## (100) ordered In$_{0.8}$Al$_{0.2}$P$_{0.8}$Sb$_{0.2}$ surface (I$\bar{4}$m2, tetragonal), 8.4 Å film
MS0 results
E$_{vac}$ − E$_{CBM}$: 3.9 eV

## HgPF$_6$Br (P1, triclinic), freestanding sheet, 1 layer
DFT-LDA results
remark: doubtful
E$_{vac}$ − E$_{CBM}$: 7.7 eV

## (001) K$_2$CdSnS$_4$ surface (I$\bar{4}$2m, tetragonal), 13.4 Å film
GGA-PBEsol results
E$_{vac}$ − E$_{CBM}$: 5.5 eV

## (001) Sr$_3$SeTe$_2$ surface (Immm, orthorhombic), 13.8 Å film
HSE results
E$_{vac}$ − E$_{CBM}$: 2.5 eV

## HfZrPtSe$_6$ (Cm, monoclinic), freestanding sheet, 1 layer
DFT-LDA results
E$_{vac}$ − E$_{CBM}$: 5.0 eV

## Rb$_2$AgRhCl$_6$, (10$\bar{1}$0)-oriented slab, about 12 Å thick (on the ordered crystal's own axes), with K for the outermost Rb
HISS results
E$_{vac}$ − E$_{CBM}$: 3.0 eV

## RhNbO4 (P2/c), (010) surface, 17.1 Å film
HISS results
E$_{vac}$ − E$_{CBM}$: 5.4 eV

## (100) RbAg$_2$Cl$_3$ surface (Immm, orthorhombic), 8.5 Å film
r²SCAN+D3(BJ) results
E$_{vac}$ − E$_{CBM}$: 3.1 eV

## (11$\bar{2}$0) RbCaCO$_3$F surface (P$\bar{6}$m2, hexagonal), 10.2 Å film
r²SCAN+D3(BJ)-ATM results
E$_{vac}$ − E$_{CBM}$: 1.1 eV

## (11$\bar{2}$0) CsAcS$_2$ surface (R$\bar{3}$m, rhombohedral), 6.6 Å film
r²SCAN results
E$_{vac}$ − E$_{CBM}$: 1.7 eV

## IrBiTe (P213), (001) surface, 9.8 Å film
r²SCAN results
E$_{vac}$ − E$_{CBM}$: 4.6 eV

## LuInI6 (C2), sheet, 1 layer
HSE06+D3 results
E$_{vac}$ − E$_{CBM}$: 4.3 eV

## GeS2 (Fdd2), (010) surface, 9.4 Å film
GGA-PBEsol results
E$_{vac}$ − E$_{CBM}$: 4.6 eV

## Ca2ScSbO6 (P21/c), (010) surface, 5.6 Å film
HSE results
E$_{vac}$ − E$_{CBM}$: 2.4 eV

## (100) SrSeO$_3$ surface (P2$_1$/m, monoclinic), 8.4 Å film
HSE results
E$_{vac}$ − E$_{CBM}$: 0.8 eV

## (101) BaBe$_2$N$_2$ surface (I4/mcm, tetragonal), 9.3 Å film
HSE results
E$_{vac}$ − E$_{CBM}$: 1.3 eV

## Y$_2$Ge$_3$N$_4$O$_3$, (100)-oriented slab, about 8 Å thick (on the ordered crystal's own axes), with Sb for the outermost N
HSE results
E$_{vac}$ − E$_{CBM}$: 3.7 eV

## CdZn2O3 (Cc), (010) surface, 5.0 Å film
GGA-PBEsol results
E$_{vac}$ − E$_{CBM}$: 4.5 eV

## (110) Cs$_3$IrH$_6$ surface (Fm$\bar{3}$m, cubic), 12.7 Å film
TM results
E$_{vac}$ − E$_{CBM}$: 1.5 eV

## (100) Ba$_2$InO$_3$F surface (P4/nmm, tetragonal), 8.3 Å film
r²SCAN results
E$_{vac}$ − E$_{CBM}$: 2.4 eV

## (010) Rb$_2$SnZn$_2$Te$_4$ surface (C2/m, monoclinic), 4.4 Å film
HSE results
E$_{vac}$ − E$_{CBM}$: 2.7 eV

## (100) Cs$_2$PtH$_4$ surface (P4$_2$/mnm, tetragonal), 12.2 Å film
HSE12s results
E$_{vac}$ − E$_{CBM}$: 1.0 eV

## (001) RbSb surface (P2$_1$2$_1$2$_1$, orthorhombic), 12.7 Å film
r²SCAN+rVV10 results
E$_{vac}$ − E$_{CBM}$: 1.2 eV

## (001) RbNaMgO$_2$ surface (C2/c, monoclinic), 4.6 Å film
r²SCAN+D3(BJ) results
E$_{vac}$ − E$_{CBM}$: 1.5 eV